DFT results

BiSb$_3$Se$_4$Te$_2$ [Pm, monoclinic] / PBE+D3(BJ) / minimum distance from Bi to its nearest neighbors 2.898 angstrom / largest Bi–ligand distance in the first coordination shell 3.178 angstrom
Bi2Sb2Se3Te3 [Pm] / PBE+D3(BJ) / minimum distance from Bi to its nearest neighbors 2.865 angstrom / largest Bi–ligand distance in the first coordination shell 3.153 angstrom
Bi$_3$V$_3$N$_8$ [Pm, monoclinic] / GGA-PBE / minimum distance from Bi to its nearest neighbors 2.215 angstrom / largest Bi–ligand distance in the first coordination shell 2.307 angstrom
Bi$_2$SbGaTe$_6$ [Cm, monoclinic] / rev-vdW-DF2 / minimum distance from Bi to its nearest neighbors 3.082 angstrom / largest Bi–ligand distance in the first coordination shell 3.295 angstrom